Calculated properties

r²SCAN with HSE06 band edges predicts that Cu on the Tb site in Tb3CuSiSe7 [P6_3] (remark: further charges may be stable) has a number of unpaired non-4f electrons (q = 0) of 0.00, a number of unpaired non-4f electrons (q = -1) of 1 and a number of unpaired non-4f electrons (q = -2) of 0.00.